With RPBE//r2SCAN+rVV10, we obtain for the reaction O-Ta(NtBu)(NEtMe)2* + H2O → O-Ta(NtBu)(NEtMe)(OH)* + HNEtMe (co-reactant's ligand exchange; following O-H* + Ta(NtBu)(NEtMe)3 → O-Ta(NtBu)(NEtMe)2* + HNEtMe; the grafted Ta is bonded to one O of the surface) on α-cristobalite SiO2(101) surface with 4.9 single silanol groups/nm² (cell area 1.63 nm²) (remark: r2SCAN+rVV10 missed its lab check on barriers; a higher saddle may lie on the way; a lower path may exist; the path ends above the lowest product, and the step's own rise may be far lower; the reference surface relaxed to a lower form) an overall barrier for reaction and desorption, taken as the largest uphill energy difference from any earlier to any later state of 0.61 eV. Calculations on N out-diffusion at the Si-terminated hex-MoSi2(10-11) surface (adsorbed nitrogen at 5.6 atoms per nm² (4 per cell), only the most loosely bound atom below the surface, moving from its most favorable site between 2.15 and 4.3 Å deep to the most favorable one at most 2.15 Å deep) with rev-vdW-DF2 (remark: not checked against measurements; the layer reconstructs the surface, and other reconstructions may be lower; a lower route may have been missed) yield an overall barrier height excluding zero-point energy of 0.56 eV, a ZPE correction to the activation energy of -0.03 eV and a rate prefactor ν at 300 °C of 8.6e+12 s⁻¹. Calculations on F diffusion toward the bulk at the Si-terminated NiSi2(111) surface (3 F adatoms per cell (5.9 per nm²), the least tightly bound one going from its lowest-energy absorbed state up to 2.58 Å deep to the lowest-energy one 2.58–5.16 Å deep, the rest staying on the surface) with r2SCAN+rVV10 on rescaled rev-vdW-DF2 geometries (remark: not checked against measurements; a whole plane shifted sideways, so it may depend on the slab's size) yield an overall barrier height excluding zero-point energy of 1.16 eV. Calculations on the ligand transfer F* + Al(C2H5)3 → C2H5* + AlF(C2H5)2, which hands C2H5 to a top Al atom (originally bonded to 4 F and 2 O) on amorphous AlOF (1.39 nm² cell) with HSE06-D3(BJ)//r2SCAN+rVV10 (remark: r2SCAN+rVV10 missed its lab check on barriers; a higher saddle may lie on the way; a lower path may exist; a more strongly bound state lies off this path; one site of one small amorphous model; the saddle may be that of another motion; the starting site has a lower form) yield an effective barrier including desorption, defined as the largest rise from any state to a later state of 1.53 eV. With r2SCAN+rVV10, we obtain for the etch step (*Ge)(*GeH)2Ge• + Cl2(g) → (*Ge)(*GeH)2GeCl + Cl(g) (the dangling bond taking Cl from Cl2) on Ge(110) surface with each topmost Ge atom bonded to one H atom (cell area 1.36 nm²) (remark: this method missed its lab check on barriers; no saddle was found; other bonds change too; semilocal DFT tends to lower or remove radicals' barriers; the barrier from the intact adsorbed state is unknown) an overall reaction barrier, taken as the greatest climb from any state to a later one on the energy profile including desorption of 1.55 eV. With r2SCAN+rVV10 on rescaled rev-vdW-DF2 geometries, we obtain for diffusion of N toward the bulk at the Al/Ir-terminated IrAl(110) surface (most weakly bound N adatom at a coverage of 5.9 atoms/nm² (3 per cell), the rest remaining adsorbed, from its most stable surface site to its most stable subsurface site within 2.15 Å of the surface) (remark: not checked against measurements; the layer reconstructs the surface, and other reconstructions may be lower; metastable, as a structure with two adatoms bonded lies lower; a lower route may have been missed; the saddle leads to a state with another adatom moved) an overall barrier height excluding zero-point energy of 2.21 eV. Calculations on inward diffusion of Cl at the Si-terminated NbSi2(10-12) surface (1.0 Cl atoms/nm², from its most stable site on the surface to that up to 2.15 Å deep) with BEEF-vdW on rescaled rev-vdW-DF2 geometries (remark: not checked against measurements; a host atom moved far off its site; a lower route may have been missed) yield an overall barrier height excluding zero-point energy of 6.96 eV. Calculations on inward hopping of F at the Mo (100) facet (1.3 F atoms/nm², from the lowest-energy site within 2.15 Å below the surface to the lowest-energy site at a depth of 2.15–4.3 Å) with rev-vdW-DF2 (remark: not checked against measurements) yield an overall barrier height excluding zero-point energy of 0.78 eV, a ZPE correction to the activation energy of 0.02 eV and a rate prefactor ν at 300 °C of 1.4e+12 s⁻¹. With ωB97M-V//r2SCAN+rVV10, we obtain for the reaction O-H* + Ti(OiPr)4 → O-Ti(OiPr)3* + iPrOH (first ligand exchange) on m-HfO2(-111) carrying 2.3 terminal OH/nm², 2.3 bridging OH/nm² and 2.3 H2O/nm² (1.31 nm² supercell) (remark: r2SCAN+rVV10 missed its lab check on barriers; a higher saddle may lie on the way; includes a rearrangement after desorption) an energetic span of the reaction path, desorption included (largest rise from any state to a later one) of 0.76 eV. With r2SCAN+rVV10, we obtain for the ligand transfer F* + Al(CH3)3 → CH3* + AlF(CH3)2, which hands CH3 to a top La atom (originally bonded to 9 F; already with 2 CH3 in place of as many F) on LaF3(0001) (1.33 nm² cell) (remark: this method missed its lab check on barriers; a higher saddle may lie on the way; the barrier may be largely the molecule's release from another site; the ligand ends on another atom) an effective barrier including desorption, defined as the largest rise from any state to a later state of 2.45 eV. Calculations on inward hopping of O at the Ru (0001) facet (most weakly bound O adatom at a coverage of 10.5 atoms/nm² (6 per cell), the rest remaining adsorbed, from its most stable surface site to its most stable subsurface site within 2.15 Å of the surface) with RPBE on rescaled rev-vdW-DF2 geometries (remark: not checked against measurements) yield an overall barrier height excluding zero-point energy of 3.88 eV. Calculations on diffusion of C toward the bulk at the Si/Ti-terminated TiSi(210) surface (axes b < c < a, 1.0 C atoms/nm², from its most stable site on the surface to that up to 2.15 Å deep) with RPBE on rescaled rev-vdW-DF2 geometries (remark: not checked against measurements) yield an overall barrier height excluding zero-point energy of 0.54 eV. With BEEF-vdW on rescaled rev-vdW-DF2 geometries, we obtain for inward diffusion of S at the Si-terminated MnP-type RhSi(011) surface (b < a < c, 1.3 S/nm², surface to ≤ 2.15 Å subsurface, most stable sites) (remark: not checked against measurements; the saddle leads to a state with a displaced host atom) an overall barrier height excluding zero-point energy of 3.94 eV. With RPBE on rescaled rev-vdW-DF2 geometries, we obtain for nitrogen in-diffusion at the ferromagnetic nickel(111) surface (2.1 nitrogen atoms nm⁻², surface to subsurface (depth ≤ 2.15 Å), most stable site in each region) (remark: the same calculation in rev-vdW-DF2 missed its lab check) an overall barrier height excluding zero-point energy of 1.23 eV. Calculations on the reaction Br* + H* → HBr(g) (recombinative desorption) at two neighbouring top atoms (Si-Br and Si-H) on otherwise H-terminated Si(111) (cell area 1.15 nm²) with HSE06-D3(BJ)//r2SCAN+rVV10 (remark: r2SCAN+rVV10 missed its lab check on barriers; the products lie above the transition state; the saddle covers only part of the step) yield an overall barrier for reaction and desorption, taken as the largest uphill energy difference from any earlier to any later state of 3.31 eV. With RPBE//r2SCAN+rVV10, we obtain for the ligand transfer F* + HI → I* + HF, which hands I to a top Al atom (originally bonded to 2 O and 2 F) on F-terminated α-Al2O3(0001) (10.2 F/nm²) (1.37 nm² supercell) (remark: r2SCAN+rVV10 missed its lab check on barriers; a lower path may exist; a more strongly bound state lies off this path; the starting site has a lower form) an effective barrier including desorption, defined as the largest rise from any state to a later state of 0.71 eV.